Simulation summary

crystal  case  method  remark  result
β-Si3N4(0001) with 6.0 Si-H and 6.0 NH per nm²  surface N atom (bonded to 3 Si; level with the surface's top heavy atom; one of 3 alike)  r²SCAN ΔSCF on r²SCAN+rVV10 geometries  its lab check passed, but had no case like this  N 1s BE (vs. E_vac, one-point calibration to experiment) 401.46 eV; N 1s binding energy shift relative to the substrate peak -0.03 eV; initial-state term of ΔE_B(N 1s) relative to the substrate line -0.10 eV; final-state relaxation term in BE(N 1s) − BE(substrate N 1s) 0.07 eV
bare Ru(0001) surface  N atom (bonded to 2 H and C, and to Ru of the surface) of intact adsorbed aniline, adsorbed at an areal density of 0.99/nm²  RPBE ΔSCF on r²SCAN+rVV10 geometries  its lab check passed, but had no case like this  N 1s core-level binding energy relative to E_F (calibrated against one experimental peak) 400.50 eV
bare Si(100), with buckled dimers (p(2×2))  N atom (in C2H6N; bonded to 2 C, and to Si of the surface) of the adsorbed product of the step HfCp(NMe2)3 → Hf(C5H5)(NMe2)2* + NMe2*, coverage 0.85 per nm²  r²SCAN ΔSCF on r²SCAN+rVV10 geometries  its lab check passed, but had no case like this; the product may have lower forms  N 1s core ionization energy (relative to the vacuum level of the surface with no adsorbate, calibrated using one experimental peak) 403.13 eV
dehydrated amorphous SiO2 surface exposing strained silicon atoms and bearing 1.4 free OH groups per square nanometer  N atom (bonded to 2 C and Hf, and to Si of the surface) of intact adsorbed Hf(NEtMe)4, adsorbed at an areal density of 0.69/nm²  HSE06 ΔSCF on r²SCAN+rVV10 geometries  its lab check passed, but had no case like this; one small patch, and a learned potential made the glass; the surface is metastable, as it has a lower form; at best metastable, as a reacted form is lower  N 1s core ionization energy (relative to the vacuum level of the surface with no adsorbate, calibrated using one experimental peak) 404.95 eV
bare TiN(100)  N atom (in C6H18HfN3; bonded to 2 C and Hf) of the adsorbed product of the step Hf(NMe2)4 → Hf(NMe2)3* + NMe2*, coverage 0.86 per nm²  RPBE ΔSCF on r²SCAN+rVV10 geometries  its lab check passed, but had no case like this; the program warned about the relaxation's electronic state; the product may have lower forms; the hole is probably overscreened in this small cell  N 1s core-level binding energy relative to E_F (calibrated against one experimental peak) 399.13 eV; N 1s binding energy shift relative to the substrate peak 1.91 eV
pseudomorphic Al0.5Ga0.5N on GaN(0001)  mean line of the regular N atoms inside the GaN in a stack  PBEsol ΔSCF on HSE06 geometries  one small model of the interface; the alloy is an ordered stand-in  N 1s binding energy relative to the GaN VBM, calibrated to one measured peak 396.17 eV
bare amorphous InGaZnO4  N atom (bonded to 2 C and Hf, and to Ga of the surface) of intact adsorbed HfCp(NMe2)3, coverage 0.86 per nm²  r²SCAN ΔSCF on r²SCAN+rVV10 geometries  its lab check passed, but had no case like this; one small patch, and a learned potential made the glass  N 1s core ionization energy (relative to the vacuum level of the surface with no adsorbate, calibrated using one experimental peak) 404.13 eV
p(2×1)-O/Mo(110) (0.5 ML, threefold hollow)  N atom (in C6H18HfN3; bonded to 2 C and Hf, and to Mo of the surface) of reacted Hf(NMe2)4 (split into C6H18HfN3 (on Mo and O) and C2H6N (on Mo)), adsorbed at an areal density of 0.89/nm²  RPBE ΔSCF on r²SCAN+rVV10 geometries  its lab check passed, but had no case like this; other products may be lower  N 1s core-level binding energy relative to E_F (calibrated against one experimental peak) 398.28 eV